Computed values

When chlorine replacing oxygen in cubic Y2O3 (charge 0, spin 1/2, about C1 symmetry, nucleus: Cl with 4 Y at 2.53 to 2.75 Å and 1 O at 2.89 Å, part of the defect, 2.64 Å from the atom with the most spin) is calculated with PBEsol on HSE06 geometries (remark: the isotropic part lacks core polarization; in a test radical the isotropic part was over 25% off the all-electron value), the ³⁵Cl isotropic HFCC is 13.8 MHz and the anisotropic HFCC b for ³⁵Cl (A∥ = a_iso + 2b) is 0.55 MHz.
When silicon replacing indium complexed with an interstitial hydrogen atom in zinc-blende InP (space group F-43m) (charge +1, spin 1/2, about C3v symmetry, nucleus: H with 1 P at 1.58 Å and 1 Si at 1.75 Å, part of the defect, 1.58 Å from the atom with the most spin) is calculated with PBEsol on HSE06 geometries (remark: this charge is never the stable one), the A_iso(¹H) is -30.8 MHz, the ¹H dipolar hyperfine coupling T (A∥ = a_iso + 2T) is 22.0 MHz and the site spin magnetisation (Voronoi-cell integration) is 0.141 electrons.
When the reaction Rh(EtCp)(cod)* + O* → Rh(cyclo[CCH2CH2CHCHCH2CH2CH])(EtCp)* + OH* on Rh(211) precovered with 7.9 O per nm² (1.78 nm² cell, cod: 1,5-cyclooctadiene) is calculated with harmonic transition-state theory on r2SCAN+rVV10//rev-vdW-DF2 (remark: the same calculation in rev-vdW-DF2 missed its lab check on clean surfaces' barriers; the layer rearranges into a higher form than its reference, and a lower one may exist; the barrier may be too high, as the path starts above the reactants' lowest state; the surface itself rearranges; the slab's lower magnetic state isn't used; may be too fast, as any rise to the separated fragments isn't counted), the log10 of the forward rate constant in s⁻¹ at 200 °C, per site at unit coverages is -3.1, the log10 of the forward rate constant in s⁻¹ at 300 °C, per site at unit coverages is -0.3 and the log10 of the forward rate constant in s⁻¹ at 400 °C, per site at unit coverages is 1.6.
We ran optB88-vdW on rev-vdW-DF2 geometries on an ordered monolayer of the aminosilane C15H33NSi (O-H* + R-SiMe2(NMe2) → O-SiMe2R* + HNMe2, R = undec-10-enyl) on fully OH-capped 4H-SiC(0001) surface, one OH per topmost Si (remark: this kind of calculation missed its lab check; on the hexagonally stacked one of this polytype's two terraces; at one density or more, the reference surface relaxed to a lower form) and found that its packing density with the lowest energy per molecule among 2.04, 2.44 and 3.05 is 2.04 molecules/nm².
When a C atom (in C10H10O3Sc; bonded to H and 2 C; C-C 1.35 to 1.49 Å) of the adsorbed product of the step O-Sc(C5H5)2* + O3 → O-Sc(C5H5)(C5H5O3)* (earlier: ScCp3 binds at O-H and loses Cp as CpH) on low-cristobalite SiO2 (101) facet terminated by single silanols at 4.9/nm² (θ = 0.61 nm⁻²) is calculated with HSE06 ΔSCF on r2SCAN+rVV10 geometries (remark: its lab check passed, but had no case like this; the product may have lower forms), the C 1s binding energy (referenced to the vacuum level of the adsorbate-free surface, calibrated to one measured line) is 289.15 eV.
We ran HSE06 + one-dimensional multiphonon theory on Ti on Hf's site next to interstitial N in monoclinic HfO2 (space group P21/c) (net spin 0 μB at charge -1 and 1 μB at charge -2, in a metastable form at charge -1) (remark: one charge is never the lowest (negative U); depends on where the coupling is taken; such values missed their lab check badly, and real capture can be far faster) and found that its electron capture cross-section σn at 300 K via direct multiphonon emission, defect charge q = -1 before capture is 1.7e-17 cm², its electron capture cross-section σn at 150 K via direct multiphonon emission, defect charge q = -1 before capture is 2.6e-18 cm², its electron capture cross-section σn at 450 K via direct multiphonon emission, defect charge q = -1 before capture is 5.2e-17 cm², its electron capture coefficient Cn at 300 K by direct multiphonon capture, initial charge state -1 is 1.6e-10 cm³/s and its thermal activation energy of σn near 300 K, electron capture at q = -1 is 0.07 eV.
We ran r2SCAN meta-GGA on an In atom (bonded to 6 O; 3.06 Å from the defect) at interstitial H (charge -1; as H on metal; nearest metals In at 1.8 Å, In at 2.1 Å, In at 3.1 Å, Ga at 3.3 Å and Ga at 3.3 Å) in a-In-Ga-O (cation ratio In:Ga = 1:1) (remark: not checked against measurements; a learned potential made the glass; usually not the lowest form at this charge; includes a lasting rearrangement of the glass; without the cell's charged background, about 0.2 eV higher per unit of positive charge; with the core hole its sign may differ) and found that its In 1s binding energy shift without final-state effects, relative to the In average in the defect-free film is 0.11 eV and its initial-state In 1s core-level binding energy shift relative to the same atom in the defect-free structure is 0.09 eV.
We ran r2SCAN meta-GGA on Ar bound to the Ti vacancy in Ti2N (titanium nitride) (space group P4_2/mnm) (Ar coordinated by 4 N and 5 Ti) (remark: not checked against measurements) and found that its interstitial Ar–vacancy binding energy without zero-point correction (positive = attractive) is 3.69 eV and its Eb of interstitial Ar to the vacancy (with ZPE, Eb > 0 for attraction) is 3.69 eV.
When Ca at the Σ5 (310)[001] symmetric tilt grain boundary in fcc Cu (one solute atom per 0.81 nm²) is calculated with GGA-PBEsol (remark: the same calculation in r2SCAN missed its lab check), the segregation energy at the preferred site with respect to the substitutional position in bulk Cu (negative = exothermic) is -2.05 eV.
When the reaction SiH2I2* → SiHI2* + H* on Ni/Si-terminated NiSi(111) precovered with 5.2 I per nm² (1.16 nm² cell) is calculated with r2SCAN+rVV10//rev-vdW-DF2 (remark: not checked against measurements; it may split as it lands; the layer rearranges into a higher form than its reference, and a lower one may exist; an adsorbed state may be short-lived), the energy change of the surface reaction, each species adsorbed on its own is 0.02 eV.
When the C interstitial near the SiO2/4H-SiC(11-20) interface (d = 0.7 Å into 4H-SiC (interface 2), q = +2: 1 C + 3 Si bonded, q = -2: 1 C + 3 Si bonded) is calculated with HISS (remark: one site in one model; includes a wider rearrangement of the stack; the defect moves or rebonds away from this site; its depth differs with its charge; the same calculation in HSE06 missed its lab check), the Et − Ev (+1/0), 4H-SiC is 1.49 eV.
When an O atom (neighbours Ga at 1.85 Å (which has 4 O), Zn at 2.07 Å (5 O), In at 2.12 Å (4 O); 3.01 Å from the defect) at an O vacancy (charge 0; the missing O was bonded to 3 In and 1 Ga; nearest metals Ga at 1.7 Å, In at 1.9 Å, In at 2.4 Å, In at 2.9 Å and In at 3.5 Å) in amorphous mixed oxide of indium, gallium and zinc in the atomic proportions 10:1:1 (broadening = 1 eV, energy calibrated to expt. ZnO peak) is calculated with r2SCAN with half a core hole (remark: such values missed their lab check; a learned potential made the glass), the onset energy of the oxygen K-edge NEXAFS spectrum at the 0.25 Mb level is 531.20 eV, the O K-edge XAS centroid (528–548 eV) is 538.65 eV, the position of the 1st of 3 absorption peaks at the O K edge is 534.9 eV, the energy of the 2nd of 3 maxima in the oxygen K-edge X-ray absorption spectrum is 537.0 eV and the position of the 3rd of 3 oxygen K-edge X-ray absorption peaks is 544.6 eV.
We ran r2SCAN-D4//ωB97X-D3(BJ) on gas-phase protolytic ligand exchange between HfCl4 and (CH3)3CNH2 forming Hf((CH3)3CNH)Cl3 and HCl (remark: the same calculation in ωB97M-V missed its lab check on activation energies; the saddle lies below the separated products) and found that its enthalpic barrier at 298 K from infinitely separated reactants along the singlet reaction path is 51.6 kJ mol⁻¹.
When gaseous Ti(SH)3 (name: tris(sulfanyl)titanium) is calculated with binary-encounter-Bethe (BEB) theory on G0W0 levels//ωB97X-D3(BJ) (remark: not checked against measurements), the electron-impact ionisation rate coefficient for Maxwellian electrons at kT = 2 eV is 6.5e-16 m³/s, the electron-impact ionisation rate coefficient for Maxwellian electrons at kT = 3 eV is 5e-15 m³/s, the electron-impact ionisation rate coefficient for Maxwellian electrons at kT = 5 eV is 2.9e-14 m³/s and the electron-impact ionisation rate coefficient for Maxwellian electrons at kT = 10 eV is 1.4e-13 m³/s.
We ran r2SCAN+rVV10//rev-vdW-DF2 on O3(ads) → O2(ads) + O(ads) on Ir(211) at an O precoverage of 9.1 nm⁻² (periodic surface cell of 1.09 square nanometres) (remark: the same calculation in rev-vdW-DF2 missed its lab check on clean surfaces' barriers; the layer has a lower arrangement that the search missed; the layer rearranges into a higher form than its reference, and a lower one may exist; the search may have missed a lower arrangement of the layer; any barrier to entering the layer is left out; no saddle, as the path falls straight to the products) and found that its apparent barrier along the proposed path, referenced to the gas-phase reactant is -1.41 eV.
We ran HSE06 ΔSCF on an In atom (bonded to 6 O at 2.12 to 2.25 Å; 4.1 Å from the defect's centre; 4.1 Å into the amorphous InGaZn4O7 from the interface) at a Zn vacancy with added H (charge -1; 1.4 Å into the amorphous InGaZn4O7 from the interface) in a stack of amorphous InGaZn4O7 capped with amorphous HfO2 (remark: atoms' shifts narrowly missed their lab check; one small model of the interface; includes a wider rearrangement of the stack; the passivant doesn't stay bonded at the defect) and found that its core-level shift (CLS) of In 3d from its mean binding energy inside the pristine (defect-free) amorphous InGaZn4O7 is -0.54 eV.
When lanthanum diffusing by the vacancy mechanism in ZrN (zirconium nitride) (space group Fm-3m) (replacing zirconium, with a zirconium-site vacancy as its partner) is calculated with optB86b-vdW on r2SCAN geometries (remark: not checked against measurements; activation energies built on it missed their lab check), the activation energy for migration in three dimensions is 4.25 eV and the E_saddle,max (solute hops) − E_min (solute–vacancy pair) is 3.23 eV.
When a Ga atom (bonded to 4 O; 2.60 Å from the defect) at an O vacancy (charge 0; the missing O was bonded to 1 In, 1 Ga and 1 Zn; nearest metals Zn at 2.1 Å, In at 2.3 Å, Ga at 2.5 Å, Ga at 2.6 Å and Zn at 3.2 Å) in amorphous mixed oxide of indium, gallium and zinc in the atomic proportions 3:2:1 is calculated with HSE06 on r2SCAN geometries (remark: such values missed their lab check; a learned potential made the glass), the ⁷¹Ga NMR quadrupolar coupling parameter C_Q is -26.0 MHz.
When SiHI2 adsorbed on the C6H6-precovered, Si-terminated C54-TiSi2(111) surface (1.7 C6H6/nm²) (periodic surface cell of 1.82 square nanometres) is calculated with RPBE//rev-vdW-DF2 (remark: the same calculation in rev-vdW-DF2 missed its lab check on clean surfaces; the clean surface's cell may differ in width), the coverage-induced change in adsorption energy from the clean surface (positive if weaker) is 0.02 eV.
When Ni substituting for Cu at the Σ5 (310)[001] symmetric tilt grain boundary in θ-CuAl2 (areal solute density 1.1 atoms/nm²) is calculated with r2SCAN + Landauer transport (remark: this method missed its lab check on pure metals' clean boundaries; may include another fault beside the boundary; may not be converged), the excess specific resistance relative to the clean boundary is 0.012 fΩ m², the RA product is 0.514 fΩ m², the electron reflection coefficient R (mean) is 32.2 % and the Landauer conductance per unit area is 0.6274 ×10¹⁵ S/m².
We ran PBE0-D3(BJ)//ωB97X-D3(BJ) on the encounter complex in the gas-phase protolytic reaction of Ti(CH3)Cl3 with CH3OH yielding Ti(CH3O)(CH3)Cl2 and HCl (calculated as a singlet) (remark: not checked against measurements) and found that its 298 K enthalpy referenced to the isolated reactants is -40.9 kJ mol⁻¹.
We ran r2SCAN meta-GGA on a pair of substitutional tungsten (replacing molybdenum) and interstitial carbon atoms in Mo (space group Im-3m) (cell with 108 lattice sites, defect–defect distance 2.18 Å, 4 bridging host atoms, C 5-fold coordinated to Mo) and found that its V_rel(pair) − ΣV_rel(isolated defects) is -0.1 Å³, its maximum displacement d_max of the host atoms is 0.37 Å, its partial charge on tungsten from Bader analysis is 0.12 e, its closest W-Mo contact is 2.75 Å, its distance of the tungsten atom from its nominal lattice position is 0.06 Å and its partial charge on carbon from Bader analysis is -1.51 e.
When the reaction MeOH → OMe* + H* (dissociative adsorption) on clean wurtzite ZnO(10-10) surface (1.34 nm² simulation cell) is calculated with transition-state theory on RPBE//r2SCAN+rVV10 (remark: r2SCAN+rVV10 missed its lab check on barriers), the log10 of the rate coefficient in s⁻¹ for crossing the barrier out of the adsorbed state at 100 °C is 7.1, the log10 of the rate coefficient in s⁻¹ for crossing the barrier out of the adsorbed state at 200 °C is 8.5, the log10 of the rate coefficient in s⁻¹ for crossing the barrier out of the adsorbed state at 300 °C is 9.3 and the log10 of the rate coefficient in s⁻¹ for crossing the barrier out of the adsorbed state at 400 °C is 9.9.
When an F atom (bonded to Ti of the surface; one of 2 alike) of reacted ClF3 (split into ClF2 (on Ti) and F (on Ti)) on NH-terminated TiN(111) (1 ML of NH on the sites of the next N layer) (θ = 1.08 nm⁻²) is calculated with r2SCAN on r2SCAN+rVV10 geometries (remark: an idealized termination; other products may be lower), the Bader effective charge of fluorine in the ground state is -0.67 e, the F Bader charge (core-hole state, incl. hole charge) is 0.02 e, the increase in the adsorbate's Bader electron population with the core hole (an overestimate of the charge transfer) is 0.41 and the full span of initial-state F 1s XPS shifts within the set of like atoms (highest − lowest) is 0.09 eV.
When Si(100) slab with I surface coverage of 6.8 atoms per square nanometre, built from the bare p(2×2) surface with buckled dimers (in-plane supercell area: 1.18 nm2) is calculated with HSE06//r2SCAN+rVV10 (remark: r2SCAN+rVV10 missed its lab check on level shifts), the change in the vacuum level from the unmodified surface, with potentials aligned deep in the slab is 0.17 eV.
We ran PBEsol on HSE06 geometries on carbon replacing boron complexed with magnesium replacing boron in cubic BN (charge +1, spin 1/2, about Cs symmetry, nucleus: B with 4 N at 1.53 to 1.57 Å, 1.53 Å from the atom with the most spin, mean of 2 alike) and found that its ¹¹B Fermi contact term A_iso is -7.98 MHz, its ¹¹B anisotropic hyperfine constant b (A∥ = a + 2b) is 0.94 MHz, its CQ(¹¹B) is 0.25 MHz and its site spin magnetisation (Voronoi-cell integration) is 0.003 electrons.
When cyclo[CH2CHCHCHCHCH] adsorbed on Ru(0001) precovered with 3.9 CO per nm² (periodic surface cell of 1.02 square nanometres) is calculated with rev-vdW-DF2, the minimum adsorbate–surface C–Ru distance is 2.16 Å and the max. C-C bond length (adsorbate) is 1.51 Å.
When the band of the rock of CH3 bonded to C (mixed with the skeletal bend at Mo bonded to four N; the 4th highest in wavenumber of 4 such; one mode per cell) at the reacting site after the step N-H* + Mo(NtBu)2(NMe2)2 → N-Mo(NtBu)2(NMe2)* + HNMe2 on β-Si3N4(0001) with NH2 and NH coverages of 6.0 and 6.0 nm⁻² (slab model with a cell area of 1.5 nm²) is calculated with rev-vdW-DF2 (remark: not checked against measurements; the product may have lower forms; less sure, as it couples to atoms that were held), the IR intensity per cell with the field normal to the surface is 0.0 km/mol.
We ran r2SCAN meta-GGA on R3m-structured InGaZnO4 with 7.7×10²⁰ Pb atoms per cubic centimeter in place of 6.25% of its Ga atoms (Ga/Zn layer-ordered crystal, periodic neutral dopants, pristine r2SCAN cell, no SOC) (remark: not checked against measurements; its carriers are neither clearly free nor bound) and found that its valence-band shift ΔEv relative to the undoped crystal, aligned at the host cores is 0.010 eV, its unfolded weight at the valence band edge Ev is 97 %, its Pb-projected weight of the valence-band edge is 0.0 % and its VB edge exchange splitting (minority spin minus majority spin) is 0.008 eV.
We ran r2SCAN meta-GGA on cubic SrTiO3 (Pm-3m) with La on 12.5% of the Sr sites (2.1×10²¹ cm⁻³) (periodic array of neutral dopants, at the undoped r2SCAN lattice, no spin-orbit coupling) (remark: the same calculation in HSE06 missed its lab check; forms that distort the whole host were lower) and found that its EF − EV is 2.727 eV, its m*e,opt is 0.812 mₑ and its ħω_p is 1.89 eV.
We ran HSE06 hybrid DFT on a vacancy of O next to a vacancy of O in α-Al2O3 (space group R-3c) (net spin 1 μB at charge +1 and 0 μB at charge 0) (remark: such values missed their lab check) and found that its lattice relaxation energy in charge state +1, starting from the relaxed structure of charge state 0 is 1.19 eV, its Huang–Rhys factor on the q = +1 potential energy surface, starting from the q = 0 structure is 19, its effective vibrational quantum ħΩ at charge +1 along the generalized coordinate Q between charge states +1 and 0 is 53 meV, its lattice relaxation energy in charge state 0, starting from the relaxed structure of charge state +1 is 1.16 eV, its Huang–Rhys factor on the q = 0 potential energy surface, starting from the q = +1 structure is 19 and its effective vibrational quantum ħΩ at charge 0 along the generalized coordinate Q between charge states +1 and 0 is 51 meV.
We ran PBEsol ΔSCF on r2SCAN+rVV10 geometries on a Br atom (in Br2Ti; bonded to Ti; accepting an H bond from O; one of 2 alike) of the adsorbed product of the step O-H* + O-TiBr3* → (O)2TiBr2* + HBr (earlier: TiBr4 binds at O-H and loses Br as HBr) on hydroxylated anatase TiO2(001) at a terminal OH coverage of 4.7 nm⁻² (θ = 0.78 nm⁻²) (remark: not checked against measurements; the real surface's full reconstruction is left out; the product may have lower forms) and found that its Br 3d5/2 core-electron binding energy shift (ΔCEBE) relative to Br bound to Ti in an isolated TiBr4 molecule is -1.35 eV.